Calculated properties

- hexagonal Nb4GeC2Sb (space group P-6m2, hexagonal): BEEF-vdW (remark: doubtful: it includes the strain energy of another functional's geometry) heat of formation -0.48 eV/atom
- BaAg2SiSTe3 (space group P1): GGA-PBEsol Hill-averaged shear modulus GH 13.58 GPa, Hill-averaged Young's modulus 35.24 GPa, polycrystalline Poisson's ratio ν (Hill average) 0.297
- CeCu2Si2, (100) slab, about 8 Å thick, with La for the outermost Ce: GGA-PBEsol electronic density of states near the Fermi level (within about 0.2 eV) 0.892 states/eV per atom
- WRh3 (space group P63/mmc): GGA-PBEsol electronic density of states near the Fermi level (within about 0.2 eV) 0.737 states/eV per atom
- tetragonal HfTi2NbN4 (space group P4mm, tetragonal), Cr-for-Ti substitution (site 1 of 2), 1 in 8: GGA-PBEsol electronic density of states near the Fermi level (within about 0.4 eV) 0.442 states/eV per atom, DOS spin polarization near EF 3.94 %, largest single-site spin moment (m_max) 1.712 Bohr magnetons
- tetragonal VPd2NiGe2(001) surface (space group P-4m2, tetragonal), 6.6 Å film: r²SCAN electronic density of states near the Fermi level (within about 0.2 eV) 0.423 states/eV per atom, DOS spin polarization near EF 4.63 %, largest single-site spin moment (m_max) 1.693 Bohr magnetons
- cubic trisilicon tetranitride: HSE calculated largest eigenvalue gap in the neighborhood of the Fermi level 4.792 eV, calculated gap between the highest occupied and lowest unoccupied levels 4.792 eV [experiment: band gap 5.05 eV (γ, spinel, direct)]
- rhombohedral LaTlSe2 (space group R-3m, rhombohedral), neutral missing La atom, 28-atom cell: r²SCAN average outward displacement of the defect's nearest neighbors 0.303 angstrom, maximum displacement of a host atom from its unrelaxed position 0.305 angstrom